Computed values

Na6GaF12 (space group No. 148) was studied in r2SCAN meta-GGA, where its absolute difference between majority- and minority-spin VBM energies equals 0.02 eV and its E_CBM(opposite spin) − E_CBM equals 6.01 eV. Within r2SCAN meta-GGA, Ca7MnN6 (space group No. 60) is found to have an electron DOS mass mde of 4.6 mₑ, a Nc at room temperature of 2.4e+20 cm⁻³, a spacing of the two lowest conduction bands in the spin channel of the CBM of 0.00 eV, a mh* of 7.7 mₑ, an effective hole mass for density of states calculations of 6.2 mₑ and an effective density of states at the valence band edge at room temperature of 3.9e+20 cm⁻³. Mg2MnPd5 (space group No. 55) was studied in r2SCAN meta-GGA, where its free-carrier plasma frequency equals 4.37 eV, its root mean square (RMS) electron velocity on the Fermi surface equals 6.15 ×10⁵ m/s, its ρλ equals 16.8 ×10⁻¹⁶ Ω m², its lowest Drude plasma frequency equals 3.95 eV, its maximum Drude plasma frequency equals 4.66 eV and its product of bulk resistivity and mean free path (ρ0λ) along the optimal axis equals 15.3 ×10⁻¹⁶ Ω m². ZrFe3Si2 (space group No. 12) was studied in r2SCAN meta-GGA, where its maximum spin moment within an atomic sphere equals 2.57 μB. Tl2MoI4Cl2 (space group No. 2) was studied in r2SCAN+U+rVV10, where its V/N equals 33.6 Å³/atom. Within r2SCAN+U, Sr2CoSnO6 (space group No. 123) is found to have a Sr 4d projected DOS at the Fermi level (states/eV per Sr atom) of 0.001, a Co 3d projected DOS at the Fermi level (states/eV per Co atom) of 0.11, a Sn 5s projected DOS at the Fermi level (states/eV per Sn atom) of 0.003, a Sn 5p projected DOS at the Fermi level (states/eV per Sn atom) of 0.008 and an O 2p projected DOS at the Fermi level (states/eV per O atom) of 0.060. MgZnTe2 (space group Pmc21) was studied in r2SCAN+rVV10, where its 11 component of the elastic stiffness tensor in Voigt notation equals 68.8 GPa, its 12 component of the elastic stiffness tensor in Voigt notation equals 33.9 GPa, its 13 component of the elastic stiffness tensor in Voigt notation equals 26.9 GPa, its 22 component of the elastic stiffness tensor in Voigt notation equals 69.8 GPa, its 23 component of the elastic stiffness tensor in Voigt notation equals 29.7 GPa and its 33 component of the elastic stiffness tensor in Voigt notation equals 80.2 GPa. PdAgAl2 (space group Fm-3m) was studied in r2SCAN meta-GGA, where its DOS at EF equals 0.20 per eV per atom. Within r2SCAN meta-GGA, NiPd2Pt (space group No. 123) is found to have a free-carrier plasma frequency of 6.40 eV, a root mean square (RMS) electron velocity on the Fermi surface of 5.32 ×10⁵ m/s, a ρλ of 7.70 ×10⁻¹⁶ Ω m², a lowest Drude plasma frequency of 5.53 eV, a maximum Drude plasma frequency of 6.80 eV and a product of bulk resistivity and mean free path (ρ0λ) along the optimal axis of 6.97 ×10⁻¹⁶ Ω m². Within r2SCAN+rVV10, Ba2CaAg3Bi4 (space group No. 115) is found to have an Ag–Bi nearest-neighbor distance of 2.81 Å, a Ca–Bi nearest-neighbor distance of 3.08 Å and a Ba–Ag nearest-neighbor distance of 3.75 Å. Within r2SCAN+rVV10, ordered Y3PtTe1.5Se0.5 (space group No. 12) is found to have an optical dielectric constant (real part, 633 nm) of 6.9 and an ε″(633 nm) of 4.0. Within r2SCAN meta-GGA, Ba2In2Sn3 (space group No. 12) is found to have a Ba 5d projected DOS at the Fermi level (states/eV per Ba atom) of 0.40, an In 5s projected DOS at the Fermi level (states/eV per In atom) of 0.089, an In 5p projected DOS at the Fermi level (states/eV per In atom) of 0.22, a Sn 5s projected DOS at the Fermi level (states/eV per Sn atom) of 0.051 and a Sn 5p projected DOS at the Fermi level (states/eV per Sn atom) of 0.35. RbGd3F10 (space group P63mc) was studied in HSE06 hybrid DFT, where its theoretical band gap equals 9.20 eV. La4Rh2Ga (space group Cc) was studied in r2SCAN meta-GGA, where its Ga-site Vzz equals 4.96 ×10²¹ V/m², its Ga quadrupolar asymmetry parameter ηQ equals 0.66, its Ga NQCC (absolute value) equals 20.5 MHz and its highest pure quadrupole resonance frequency of gallium equals 11.0 MHz. Within r2SCAN meta-GGA, VCr3Al2C2 (space group P3m1) is found to have a V/N of 11.4 Å³/atom. BaAlSi (space group No. 194) was studied in r2SCAN meta-GGA, where its average imaginary part of the interband relative permittivity (800–2500 nm) equals 7.0. Ba2CaV2O8 (space group No. 166) was studied in r2SCAN meta-GGA, where its V–O nearest-neighbor distance equals 1.67 Å, its Ba–O nearest-neighbor distance equals 2.47 Å and its Ca–O nearest-neighbor distance equals 2.57 Å. SrCa2Pd7B2 (space group No. 166) was studied in r2SCAN meta-GGA, where its V/N equals 16.9 Å³/atom. SnBiP (space group No. 12) was studied in HSE06 hybrid DFT, where its theoretical band gap including spin-orbit coupling equals 0.00 eV. Ti2Se3 (space group No. 12) was studied in r2SCAN meta-GGA, where its maximum spin moment within an atomic sphere equals 0.71 μB. Within r2SCAN+rVV10, Cr2TiO8 (space group No. 15) is found to have an effective mass of electrons of 5.60 mₑ. MnFeCuGe2 (space group No. 51) was studied in r2SCAN meta-GGA, where its Mn 3d projected DOS at the Fermi level (states/eV per Mn atom) equals 0.59, its Fe 3d projected DOS at the Fermi level (states/eV per Fe atom) equals 0.89, its Cu 3d projected DOS at the Fermi level (states/eV per Cu atom) equals 0.098, its Ge 4s projected DOS at the Fermi level (states/eV per Ge atom) equals 0.040 and its Ge 4p projected DOS at the Fermi level (states/eV per Ge atom) equals 0.22. La3Y2Sn3 (space group P63/mcm) was studied in r2SCAN meta-GGA, where its magnetic moment equals 0.33 μ_B/atom. Y2ScCu4Si4 (space group No. 71) was studied in r2SCAN meta-GGA, where its avg. Bader charge (Y) equals 1.65 e, its avg. Bader charge (Sc) equals 1.57 e, its avg. Bader charge (Cu) equals -0.35 e and its avg. Bader charge (Si) equals -0.87 e.